orthorhombic RbAgNpSe₃ (Cmcm) by r2SCAN+rVV10 shifted to the HSE06 gap => direct absorption at 589 nm 12 per μm
Y3SbS6 (Cmc21) by r2SCAN shifted to the HSE06 gap => direct absorption at 589 nm 8.1 per μm